Within LAK with a full core hole on r2SCAN geometries, an O atom (neighbours Ga at 1.85 Å (which has 4 O), In at 2.04 Å (5 O), In at 2.22 Å (5 O); 2.87 Å from the defect) at an O vacancy (charge +2; the missing O was bonded to 3 In; nearest metals In at 2.3 Å, In at 2.5 Å, In at 3.0 Å, In at 3.2 Å and In at 3.5 Å) in In-Ga-Zn oxide (amorphous, 10:1:1 metal atomic ratio) (broadening width 1 eV, energies corrected to reproduce the experimental peak in ZnO) (remark: such values missed their lab check; a learned potential made the glass) is found to have an O K-edge absorption onset at a cross section of 0.25 Mb of 531.25 eV, an O K-edge absorption centroid position in the 528–548 eV window of 538.30 eV, an oxygen K-edge absorption peak energy (1st of 3 peaks) of 532.7 eV, an O K-edge absorption peak energy (2nd of 3 peaks) of 534.2 eV and a photon energy at the 3rd of 3 O K-edge absorption maxima of 538.0 eV.
Within harmonic transition-state theory on rev-vdW-DF2, dissociation of adsorbed cyclo[CCCH2CHCHCHCHCH2] into cyclo[CCCH2CHCHCHCHCH]* and H* on Al/Ir-terminated IrAl(110) (remark: this method missed its lab check on barriers) is found to have a log10(k_f/s⁻¹) at 200 °C of -2.7, a log10(k_f/s⁻¹) at 300 °C of 0.1, a log10(k_f/s⁻¹) at 400 °C of 2.2 and a log10 of the backward rate constant in site⁻¹ s⁻¹ at 300 °C and unit coverages of -0.3.
Within r2SCAN ΔSCF on r2SCAN+rVV10 geometries, a surface O atom (bonded to H and 2 Al; donating an H bond to O; 2.6 Å below the adsorbate-free surface's top heavy atom) beside intact adsorbed ZrCl4 on non-crystalline Al2O3 carrying 7.2 OH per nm² of surface (coverage 0.90 × 10¹⁴ cm⁻²) (remark: its lab check passed, but had no case like this; one small patch, and a learned potential made the glass; the surface is metastable, as it has a lower form; a bond of the surface opens) is found to have a BE(O 1s) relative to E_vac of the surface prior to adsorption (single-line experimental calibration) of 537.88 eV, an O 1s chemical shift referenced to the substrate's own O 1s line of 1.85 eV, an O 1s initial-state shift vs. the substrate line of 1.26 eV and an O 1s core-level shift from the substrate line (final-state part only) of 0.59 eV.
The vacancy–hydrogen complex (V(O)–H(i)) in tetragonal hafnium(IV) silicate (space group I41/amd) (charge -1, C1 symmetry, local vibrational mode: the 2nd highest of 2) was studied in HSE06 at r2SCAN's lattice (remark: may lie within the host's longitudinal optical band), where its harmonic vibrational frequency equals 1177 cm⁻¹.
Within PBE0-D3(BJ)/SMD//B3LYP-D4 with no outer waters, the aqueous conversion of [Ge(HPO4)(OH)3]⁻ (tetrahedral, singlet, ligand bound by 1 phosphoryl O, protonated at phosphoryl O) to [Ge(H2PO4)(OH)4]⁻ (trigonal bipyramidal, singlet, ligand bound by 1 phosphoryl O, protonated at phosphoryl O ×2) (balanced by liquid water; ligand, in any protonation state: phosphate) (remark: not checked against measurements) is found to have a Gibbs energy change under standard-state conditions at 25 °C of 5.5 kJ/mol.
O at the coincidence interface of Ru(0001) with bcc Ta(110) (one solute atom per 0.76 nm², matched at 6:5 surface cells, rotated by 19.5°, Ta strained by 0.2% and -1.8%) was studied in PBEsol (remark: the same calculation in r2SCAN missed its lab check; an idealized interface, with no sites tried inside the Ta; the conductor would break within itself first), where its Rice-Wang ΔW_sep per solute, solute retained on the cleaved Ta surface (< 0 embrittling) equals -1.54 eV.
The reaction Hf* + 4 F* + 4 SiBr4(g) → Hf vacancy + HfBr4(g) + 4 SiFBr3(g) at a top Hf atom (originally bonded to 6 F) on (100) surface of HfF4 (lateral cell area of 1.52 nm²) was studied in ωB97M-V//r2SCAN+rVV10 (remark: r2SCAN+rVV10 missed its lab check on which materials etch), where its overall energy of reaction per atom etched equals 2.31 eV.
Within rev-vdW-DF2, the band of the bend of OH bonded to Si (mixed with the Si-O stretch of OH bonded to Si; motion of the slab's own bonds; the 3rd highest in wavenumber of 3 such; one mode per cell) at the reacting site before the step O-H* + Si(nPr)(OMe)3 → O-Si(nPr)(OMe)2* + MeOH on amorphous SiO2 surface carrying 4.1 × 10¹⁴ OH/cm² (lateral cell size 1.5 nm²) (remark: such values missed their lab check in r2SCAN+rVV10; one small patch, and a learned potential made the glass; less sure, as it couples to atoms that were held) is found to have a harmonic frequency of 817 cm⁻¹.
gaseous AlI (at 10 Pa with 100 Pa N2 as the bath gas) was studied in unimolecular rate theory on ωB97M(2)//PBE0-D3(BJ) (remark: the same calculation in ωB97M-V missed its lab check on main-group rates), where its upper-limit log10 k_tot (k_tot in s⁻¹), single-step unimolecular dissociation, all channels, 100 °C equals -43.1, its upper-limit log10 k_tot (k_tot in s⁻¹), single-step unimolecular dissociation, all channels, 200 °C equals -32.6, its upper-limit log10 k_tot (k_tot in s⁻¹), single-step unimolecular dissociation, all channels, 300 °C equals -25.8 and its upper-limit log10 k_tot (k_tot in s⁻¹), single-step unimolecular dissociation, all channels, 400 °C equals -20.9.
Within r2SCAN+rVV10, O3 adsorbed on fluorinated monoclinic ZrO2(-111), with 18.0 F per nm² (coverage 0.75 per nm², intact) (remark: the surface is metastable, as it has a lower form) is found to have a minimum O-Zr distance between adsorbate O and surface Zr of 2.63 Å and a largest O-O bond length change, adsorbed minus free molecule of 0.015 Å.
MnP-type nickel monosilicide (r²SCAN geometry, b < a < c setting) was studied in r2SCAN + Boltzmann transport with a constant mean free path (remark: not checked against measurements), where its transverse ordinary magnetoresistance Δρ/ρ_0 (three-axis mean, B × mean free path = 100 T·nm) equals 1.1 %, its transverse ordinary magnetoresistance Δρ/ρ_0 (three-axis mean, B × mean free path = 1000 T·nm) equals 26 %, its orbital magnetoresistance with field parallel to current (average of three axes, B times mean free path = 100 T nm) equals 0.35 % and its orbital magnetoresistance with field parallel to current (average of three axes, B times mean free path = 1000 T nm) equals 8.4 %.
the gas-phase ion-pair formation e⁻ + As(OMe) → As⁻ + OCH3⁺ (rearranged) + e⁻ was studied in PBE0-D3(BJ)//ωB97X-D3(BJ) (remark: not checked against measurements), where its thermochemical onset at 0 K equals 9.20 eV.
Within transition-state theory on rev-vdW-DF2//r2SCAN+rVV10, the reaction MoCl5 → MoCl4* + Cl* at a full inhibitor layer of isopropanol (bound by iPrOH → C3H7O* + ½ H2; 3.9 per nm²) on bare (110) face of molybdenum (at a gas pressure of 10 Pa, in a 1.54 nm² simulation cell) (remark: not checked against measurements; other bonds change too; the inhibitors move aside, over an unknown barrier; the product can fall back, so it assumes a further step that takes 1 s; with estimated vibrations) is found to have a log10 of net reaction events per site per second at 250 °C, disregarding competing reactions of 2.0, a log10 of net reaction events per site per second at 400 °C, disregarding competing reactions of 1.6 and a log10 of net reaction events per site per second at 550 °C, disregarding competing reactions of 1.3.
perovskite BaTiO3 with 2 Ti replaced by Zr in a supercell of 8 formula units (stress-free SQS, one configuration, sp. gr. Cm, pseudocubic c ≥ b ≥ a) was studied in r2SCAN+rVV10 (remark: not checked against measurements; includes local shifts around the defects), where its mean Ti polar displacement along the a axis equals 0.079 Å, its mean Ti polar displacement along the b axis equals 0.079 Å and its average polar shift of Ti in the c direction equals 0.178 Å.
The etch step (*N)3Si(NH2) + HF(g) + NH3(g) → (*N)3SiF + NH3(g) + NH3(g) (HF replacing NH2, with NH3 as the proton's relay) on a-Si3N4 surface at coverages of 4.3 nm⁻² for NH2 and 4.3 nm⁻² for NH (at the Si atom initially coordinated to four N atoms at 1.72, 1.75, 1.77 and 1.77 Å, breaking the 1.72 Å bond, 1.16 nm² supercell) was studied in r2SCAN+rVV10 (remark: one patch of a glass that a learned potential made; one site of one small amorphous model; the surface is metastable, as it has a lower form), where its ΔE_ZPE of the transition state vs. separated reactants equals 0.17 eV.
A Ga atom (bonded to 4 As at 2.45 to 2.46 Å; 8.2 Å into the GaAs from the interface) in a stack of Al2O3/As-terminated GaAs(001) was studied in HSE06 ΔSCF (remark: atoms' shifts narrowly missed their lab check; one small model of the interface), where its Ga 2p chemical shift from the average binding energy in the bulk-like region of the GaAs equals 0.01 eV.
the conversion of aqueous [In(C3H3O4)(H2O)5]²⁺ to [In(C3H2O4)(H2O)4]⁺ and H⁺ accompanied by loss of one H2O (ligand, in any protonation state: malonate) was studied in ωB97M-V/SMD//B3LYP-D4 with no outer waters and a literature proton hydration energy (remark: this method missed its lab check; the method's mean absolute error on like measurements is 4.1 log units), where its pK_a at 25 °C equals -2.3 and its standard-state reaction Gibbs free energy (25 °C) equals -13.4 kJ/mol.
the reaction Ta(CH3)3Cl2* + Si* → Ta(CH3)3Cl* + SiCl* on Si-terminated TaSi2(10-12) was studied in r2SCAN+rVV10//rev-vdW-DF2 (remark: this method puts whole depositions too far uphill), where its Δ_rE for separately adsorbed species equals -0.11 eV.
Within harmonic transition-state theory on r2SCAN+rVV10//rev-vdW-DF2, the reaction NbI5* + SiCl3* → NbI4* + SiCl3I* on Si-terminated NbSi2(10-12) (remark: the same calculation in rev-vdW-DF2 missed its lab check on barriers; the surface itself rearranges; further bonds break past the saddle) is found to have a log10 of the backward rate constant in site⁻¹ s⁻¹ at 300 °C and unit coverages of 4.5.
Within r2SCAN+rVV10, a single Si adatom on W(110) is found to have a minimum adatom–W distance at the TS of the lowest-barrier hop of 2.43 Å, a Δz from the clean surface's topmost atom, at the saddle point of the hop with the lowest activation energy of 1.95 Å, a q_Bader(TS), lowest-barrier hop of -0.18 e and an unsigned Hirshfeld spin moment of the adatom in the transition state for the easiest hop of 0.00 Bohr magnetons.
Within r2SCAN on r2SCAN+rVV10 geometries, an unsupported c-HfO2(111) film (P-43m, 5 cation layers) (NH-for-O exchange at a coverage of 2 per 44 Å² on each surface) (remark: not checked against measurements; the film left that phase as it relaxed, and what it became depends on the search; sensitive to the arrangement of H) is found to have an absolute electrostatic potential energy difference between the vacuum regions on either side of the slab of 1.94 eV.
Within r2SCAN+rVV10, an IrAl(110)/FE-HfO2(001) (Pca2_1)/IrAl(110) junction at zero bias (short circuit) (single-domain film of 8 cation layers, sharp interfaces, IrAl (CsCl structure) strained to the film lattice, P relative to cubic fluorite) (remark: not checked against measurements) is found to have an out-of-plane zero-field polarization of the structure at the film center, relative to cubic fluorite of 56.4 μC cm⁻², a mid-film strain along the film normal, referenced to bulk with identical in-plane lattice constants of -0.2 % and a mean out-of-plane polar cation–anion displacement δ_z in the bulk crystal of 0.29 Å.
the dissociative attachment process e + WFCl3 → F + WCl3⁻ in the gas phase was studied in PBE0-D3(BJ)//ωB97X-D3(BJ) (remark: not checked against measurements), where its thermochemical onset at 0 K equals 3.20 eV.
The band of the antisymmetric deformation of CH3 bonded to Si (6 modes per cell) at the reacting site after the step Si-H* + SiMe3(NMe2) → Si-SiMe3* + HNMe2 on Si(100)-(2×1), with one H on each dimer atom (1.2 nm² cell) was studied in rev-vdW-DF2 (remark: the product may have lower forms), where its intensity-weighted mean harmonic frequency equals 1399 cm⁻¹.